Simulation summary

| crystal | symmetry | case | theory | remark | result |
|---|---|---|---|---|---|
| amorphous SiO2 with 4.1 OH per nm², carrying the product of O-H* + Ru(C6H6)(chd) → O-Ru(C6H6)(chd·H)* | - | reaction Ru(C6H6)(chd·H)* + H2 → RuH(C6H6)(chd·H)* + H* (with that H on an atom that held the fragment, and then RuC12H16 leaves to the gas), 1.45 nm² cell, gas at 10 Pa | transition-state theory on HSE06-D3(BJ)//r2SCAN+rVV10 | not checked against measurements; a lower path may exist; one patch of a glass that a learned potential made; the precursor's own reaction is doubtful; the reference surface relaxed to a lower form; the slab has a lower form; with estimated vibrations | Arrhenius activation energy referenced to the adsorbed state at 250 °C 0.68 eV; log10 of the first-order rate constant for reaction of the adsorbed species, in s⁻¹, at 250 °C 5.5; common logarithm of the rate coefficient for the reverse process (per second) at 250 °C 5.2; log10 of the reaction probability per impingement at T = 250 °C -8.0 |
| Ru(0001) slab, initially bare, with F surface coverage of 23.8 atoms per square nanometre | - | surface unit cell of 0.76 nm² | r2SCAN+rVV10 | a rebuilt layer, which a real surface needn't reach; this method missed its lab check on level shifts | WF 7.74 eV; Φ(modified) − Φ(unmodified) 2.67 eV |
| tantalum nitride (TaN) | P-6m2 | one B atom captured by the Ta monovacancy, B coordinated by 2 N, vacancy formation energy included, B from B2H6 releasing H2, removed Ta referenced to elemental Ta | r2SCAN+rVV10 on rescaled r2SCAN geometries | not checked against measurements | E_sol (no ZPE) 5.30 eV; ZPE-corrected solution energy (ZPE from r2SCAN) 4.99 eV |
| amorphous In-Ga-Zn-O (In:Ga:Zn = 1:2:1) | - | Ga atom (bonded to 4 O; 2.96 Å from the defect) at interstitial H (charge -1; as H on metal; nearest metals Ga at 1.5 Å, Ga at 2.7 Å, In at 2.8 Å, Ga at 3.0 Å and Ga at 3.0 Å) | HSE06 on r2SCAN geometries | such values missed their lab check; a learned potential made the glass; usually not the lowest form at this charge; includes a lasting rearrangement of the glass | ⁷¹Ga NMR quadrupolar coupling parameter C_Q -27.0 MHz |
| the a fault with a vector of about [0.44 -0.38 0.5], which began as the Al-rich antiphase boundary on (2 1 0) with displacement vector 1/2[1 -1 1] in CsCl-type OsAl | - | - | PBEsol with spin–orbit coupling + Landauer transport | the same calculation in r2SCAN missed its lab check on pure metals' clean boundaries; it slid to another displacement vector as it relaxed | resistance–area product (RA) 2.10 fΩ m²; mean reflection coefficient for electrons 72.3 %; specific Landauer conductance (per unit area) 0.3433 ×10¹⁵ S/m² |
| O at the asymmetric 104° grain boundary (2 -3 5)/(-1 0 -1) in MnP-type NiSi | - | lowest arrangement found, 3.16 solute atoms per nm² | PBEsol + Landauer transport | the same calculation in r2SCAN missed its lab check on pure metals' clean boundaries; the solute changed the boundary's structure; may depend on the cell's size; may not be converged | solute contribution to the specific grain boundary resistance 0.44 fΩ m²; resistance–area product (RA) 2.29 fΩ m²; R̄ (incident from (2 -3 5) grain) 56.5 %; R̄ (incident from (-1 0 -1) grain) 59.8 %; specific Landauer conductance (per unit area) 0.2539 ×10¹⁵ S/m² |
| amorphous In-Ga-Zn-O (In:Ga:Zn = 4:2:3) | - | 12 O atoms (those within 4 Å of the defect) at an O vacancy holding one H (charge +1; as H on metal; the missing O was bonded to 3 In and 1 Zn; nearest metals In at 1.9 Å, Zn at 2.0 Å, In at 2.5 Å, In at 3.1 Å and Zn at 3.5 Å) | r²SCAN | not checked against measurements; a learned potential made the glass; without the cell's charged background, about 0.2 eV higher per unit of positive charge | average O 1s XPS binding-energy shift (initial-state approximation, referenced to the same atoms without the defect) 0.08 eV |
| subsurface interstitial F under the stepped Mo(321) surface | - | the most weakly bound atom of an adsorbed layer of 5.4 F atoms/nm² (3 per cell), with the others left on the surface, most stable site 2.15 to 4.3 Å deep | rev-vdW-DF2 | - | vibrational wavenumber of F in the frozen host (lowest of its three modes) 334 1/cm; F local vibrational mode (LVM) frequency, middle of three, host frozen 508 1/cm; frozen-host frequency of the hardest of the three vibrational modes of the fluorine atom 538 1/cm |